Simulation summary

DFT-PBEsol run on polar orthorhombic (Pca21) ZrO2 with uncompensated vacancies on 3.12% of the O sites, (001) film at 0% biaxial strain, Zr32O62 cell, single domain, axis 1 the long one and 3 along the polarization as counted from fluorite (remark: not checked against measurements) finished: piezoelectric constant e33 = -1.92 C/m², piezoelectric constant e31 = -1.37 C/m², piezoelectric constant e32 = -1.72 C/m², piezoelectric constant e15 = -0.23 C/m², piezoelectric constant e24 = 0.76 C/m²
DFT-PBEsol run on Al₀.₆₇Sc₀.₃₃N (wurtzite), Mg content 2.08% and Hf content 2.08% of cation sites, σ = 0, monodomain, single SQS configuration, Al₃₀Sc₁₆HfMgN₄₈ (remark: not checked against measurements) finished: piezoelectric constant e33 = 2.81 C/m², piezoelectric constant e31 = -0.77 C/m², piezoelectric constant e15 = -0.24 C/m², piezoelectric constant e31,f of a clamped film = -2.91 C/m²
r2SCAN+rVV10 run on AlN (wurtzite), Mg content 8.33% and Zr content 8.33% of cation sites, (0001) film, -1% epitaxial strain, one Al₄₀Mg₄Zr₄N₄₈ SQS supercell, single-domain state (remark: not checked against measurements) finished: piezoelectric constant e33 = 1.69 C/m², piezoelectric constant e31 = -0.72 C/m², piezoelectric constant e15 = -0.41 C/m², piezoelectric constant e31,f of a clamped film = -1.32 C/m²
DFT (LDA) run on polar orthorhombic (Pca21) Hf0.5Zr0.5O2 with Al on 6.25% of the cation sites, Sc on 6.25% of the cation sites and compensating vacancies on 3.12% of the O sites, stress-free, one quasi-random Hf14Zr14Al2Sc2O62 cell, single domain, axis 1 the long one and 3 along the polarization as counted from fluorite (remark: not checked against measurements; a more distorted form of the stress-free polar phase is lower) finished: piezoelectric constant e33 = -1.80 C/m², piezoelectric constant e31 = -0.91 C/m², piezoelectric constant e32 = -1.70 C/m², piezoelectric constant e15 = -0.08 C/m², piezoelectric constant e24 = 0.97 C/m²
DFT (LDA) run on wurtzite AlN with Hf on 2.08% of the cation sites and C on 2.08% of the anion sites, σ = 0, monodomain, single SQS configuration, Al₄₇HfCN₄₇ (remark: not checked against measurements) finished: piezoelectric constant e33 = 1.88 C/m², piezoelectric constant e31 = -0.71 C/m², piezoelectric constant e15 = -0.34 C/m², piezoelectric constant e31,f of a clamped film = -1.31 C/m²
DFT (LDA) run on AlN (wurtzite), Ga content 8.33% and Lu content 8.33% of cation sites, σ = 0, monodomain, single SQS configuration, Al₄₀Ga₄Lu₄N₄₈ (remark: not checked against measurements) finished: piezoelectric constant e33 = 1.67 C/m², piezoelectric constant e31 = -0.64 C/m², piezoelectric constant e15 = -0.36 C/m², piezoelectric constant e31,f of a clamped film = -1.25 C/m²
DFT (LDA) run on tellurium-doped Hf₀.₅Zr₀.₅O₂ in the polar Pca2_1 phase, Te on 6.25% of cation sites, cell and ions relaxed to zero stress, single Hf₁₅Zr₁₅Te₂O₆₄ SQS cell, single-domain state, 1 along the long axis, 3 along P measured from the fluorite phase (remark: not checked against measurements) finished: piezoelectric constant e33 = -1.28 C/m², piezoelectric constant e31 = -1.31 C/m², piezoelectric constant e32 = -1.33 C/m², piezoelectric constant e15 = -0.22 C/m², piezoelectric constant e24 = 0.68 C/m²
r2SCAN+rVV10 run on titanium-doped wurtzite GaN (12.5% of the cation sites) with 4.17% compensating cation vacancies, σ = 0, monodomain, single SQS configuration, Ga₄₀Ti₆N₄₈ (remark: not checked against measurements) finished: piezoelectric constant e33 = 0.98 C/m², piezoelectric constant e31 = -0.34 C/m², piezoelectric constant e15 = -0.25 C/m², piezoelectric constant e31,f of a clamped film = -0.65 C/m²
DFT (LDA) run on polar orthorhombic (Pca2_1) HfO₂, Sn on 6.25% of cation sites, uncompensated O vacancies on 3.12% of O sites, cell and ions relaxed to zero stress, single Hf₃₀Sn₂O₆₂ SQS cell, single-domain state, 1 along the long axis, 3 along P measured from the fluorite phase (remark: not checked against measurements) finished: piezoelectric constant e33 = -1.36 C/m², piezoelectric constant e31 = -1.41 C/m², piezoelectric constant e32 = -1.57 C/m², piezoelectric constant e15 = -0.22 C/m², piezoelectric constant e24 = 0.62 C/m²
DFT (LDA) run on wurtzite AlN with Mg on 4.17% of the cation sites and Ta on 2.08% of the cation sites, stress-free, one quasi-random Al45Mg2TaN48 cell, single domain (remark: not checked against measurements) finished: piezoelectric constant e33 = 1.77 C/m², piezoelectric constant e31 = -0.67 C/m², piezoelectric constant e15 = -0.36 C/m², piezoelectric constant e31,f of a clamped film = -1.28 C/m²
DFT (r2SCAN) run on HfO₂:(Y,Ta) in the polar Pca2₁ phase, on 6.25% and 6.25% of cation sites respectively, cell and ions relaxed to zero stress, single Hf₂₈Y₂Ta₂O₆₄ SQS cell, single-domain state, 1 along the long axis, 3 along P measured from the fluorite phase (remark: not checked against measurements) finished: piezoelectric constant e33 = -1.31 C/m², piezoelectric constant e31 = -1.93 C/m², piezoelectric constant e32 = -1.47 C/m², piezoelectric constant e15 = -0.29 C/m², piezoelectric constant e24 = 0.66 C/m²
DFT (r2SCAN) run on wurtzite GaN with In on 50% of the cation sites, stress-free, one quasi-random Ga24In24N48 cell, single domain (remark: not checked against measurements) finished: piezoelectric constant e33 = 1.01 C/m², piezoelectric constant e31 = -0.50 C/m², piezoelectric constant e15 = -0.35 C/m², piezoelectric constant e31,f of a clamped film = -0.83 C/m²